Q: What does r2SCAN+rVV10//rev-vdW-DF2 give for Si2H6 adsorption on CoSi(100) terminated by both Co and Si, bearing 1.9 preadsorbed ethylcyclopentadienyl ligands per nm² (1.56 nm² cell) (remark: the same calculation in rev-vdW-DF2 missed its lab check on clean surfaces; it may split as it lands; the slab's lower magnetic state isn't used)?
A: The E_ads (negative if bound) is -2.64 eV.

Task: estimate the ωB97M-V//r2SCAN+rVV10 result for ZrCl4 adsorbed on α-quartz SiO2(10-10) with 7.6 vicinal silanols per nm² (coverage 0.76 per nm², intact) (remark: the same calculation in r2SCAN+rVV10 missed its lab check).
Answer: adsorption energy E_ads (negative = exothermic) -1.06 eV

Task: estimate the RPBE-D3//r2SCAN+rVV10 result for MeOH adsorbed on fluorinated MgO(111), with 13.1 bridging F per nm² (coverage 1.09 per nm², intact) (remark: not checked against measurements).
Answer: adsorption energy E_ads (negative = exothermic) -0.18 eV

Q: What does HSE06-D3//r2SCAN+rVV10 give for NH2/r-GeO2(110) (clean) (coverage 0.93 per nm², intact) (remark: not checked against measurements; depends on the slab's thickness)?
A: The adsorption energy E_ads (negative = exothermic) is -1.61 eV.